DFT results

| Compound | Space group | System | Theory | Result |
|---|---|---|---|---|
| C10H6Se2 | P-1 | - | DD-r²SCANH | calculated E_g (direct) 4.070 eV |
| LaNaK2F6 | I4/m | +1.5% biaxial strain in the (001) plane, other dimensions held | r2SCAN | strain energy 1.070 meV per atom; ⟨σ_∥⟩ (tension positive) 1.080 GPa |
| FeYKCl6 | P312 | - | MN15-L | net spin moment 0.44 μB per atom |
| GaSrBO4 | Pnma | - | revTPSS | direction-averaged hole mass m_h (harmonic mean) 1.905 mₑ |